Calculated properties

Ga2PN (P4/mmm, No. 123) by DFT-LDA (remark: doubtful: the cell and its end members may not have kept one structure) -> energy of mixing from GaN and GaP in the Fm-3m structure 408.1 meV/atom
Ga4P3N (Pm-3m, No. 221) by MACE-MPA-0 (machine-learned potential) (remark: doubtful: the cell and its end members may not have kept one structure) -> energy of mixing from GaN and GaP in the Fm-3m structure 202.8 meV/atom